First-principles data

Q: What does HISS+SOC give for PdTe5 [P2/m, monoclinic]?
A: The calculated band gap is 0.00 eV.

Q: What does r²SCANh+SOC give for pyrite-type CdO2?
A: The calculated band gap is 2.82 eV.